{"formula": "cubic Ba2VSbO6", "sg": "Fm-3m", "xc": "DFT (PBEsol)", "net spin moment [μB per atom]": 0.20}
{"formula": "In2CO", "sg": "P-4m2", "xc": "DFT (PBEsol)", "B0 [GPa]": 110}
{"formula": "rhombohedral GeSb2Te4", "sg": "R3m", "case": "ε_[11-20] = +3%, uniaxial", "xc": "rVV10", "volume per atom [Å^3/atom]": 33.7}
{"formula": "hexagonal Ti3Ir2NiZn3", "sg": "P-62m", "xc": "r2SCAN meta-GGA", "volume per atom [Å^3/atom]": 14.4}